DFT results

NiYGe (Pnma, no. 62) (at the r2SCAN equilibrium geometry, lattice constants ordered b < a < c) was studied in LAK, where its mean Fermi velocity equals 4.27 ×10⁵ m/s. KNb4O6 (P4/mmm) (r2SCAN structure) was studied in r²SCAN+SOC, where its mean Fermi velocity equals 4.87 ×10⁵ m/s. B2 RuHf (r2SCAN-relaxed structure) was studied in PBEsol, where its mean Fermi velocity equals 8.10 ×10⁵ m/s. Mg3Ir (P63/mmc) (r2SCAN structure) was studied in LAK, where its mean Fermi velocity equals 7.65 ×10⁵ m/s. Within HSE06, Ga₈Ag₃Y₃ (Immm, no. 71) (r²SCAN geometry, a < b < c setting) is found to have a mean Fermi velocity of 6.89 ×10⁵ m/s. Within LAK, AgZr₂ (I4/mmm, no. 139) (r2SCAN-relaxed structure) is found to have a mean Fermi velocity of 5.21 ×10⁵ m/s. Within PBEsol, Heusler AlScPd₂ (r2SCAN-relaxed structure) (remark: the lattice has imaginary phonons at 295 K in one or more functionals) is found to have a mean Fermi velocity of 6.52 ×10⁵ m/s. calcium nickel nitride (P4₂/mmc, no. 131) (r2SCAN-relaxed structure) was studied in LAK, where its mean Fermi velocity equals 4.66 ×10⁵ m/s. Within r2SCAN, Na2Tl (C2221) (r2SCAN structure, axes a < c < b) (remark: its Fermi surface is small, so slight doping could change this greatly) is found to have a mean Fermi velocity of 3.51 ×10⁵ m/s. SnSc₃B (Pm3̄m, no. 221) (r2SCAN-relaxed structure) was studied in HSE06, where its mean Fermi velocity equals 3.05 ×10⁵ m/s. Cu₆Sr₂P₅ (I4/mmm, no. 139) (r2SCAN-relaxed structure) was studied in r2SCAN, where its mean Fermi velocity equals 5.78 ×10⁵ m/s. Within r2SCAN, Ru₄LaB₄ (P4₂/n, no. 86) (r2SCAN-relaxed structure) is found to have a mean Fermi velocity of 2.00 ×10⁵ m/s.